Computed values

compound; space group; system; theory; calculated band gap [eV]
intermetallic NbAu3; P6_3/mmc, no. 194; at the lattice parameters of NbPd3; HSE06; 0.00